First-principles data

fcc Rh(111)/NaCl-type TiN(001) (6 atomic layers)/fcc Rh(111) stack, lowest layer named first, shared in-plane supercell holding 16:11:16 surface cells, peak strain 1.6%, angle between close-packed rows across the lower interface 4°, across the upper 4°, metal on the two sides in twinned orientations
functional: r2SCAN
remark: an idealized interface
net Bader charge per area of the lower Rh: -3.2 e/nm²
net Bader charge per area of the TiN: 5.4 e/nm²
net Bader charge per area of the upper Rh: -2.2 e/nm²